Compound; Case; Method; Remark; O 1s core-level shift excluding final-state screening, relative to the same line of the substrate [eV]
clean monoclinic HfO2(001) surface; "surface O atom (bonded to 2 Hf, and to Mo of the adsorbate; 0.3 Å below the adsorbate-free surface's top heavy atom) beside intact adsorbed MoF6, coverage 0.95 per nm²"; r2SCAN ΔSCF on r2SCAN+rVV10 geometries; "its lab check passed, but had no case like this; the surface is metastable, as it has a lower form; partly dissociated, with a bond stretched by over 18%; at best metastable, as a reacted form is lower; a bond of the surface opens"; 1.46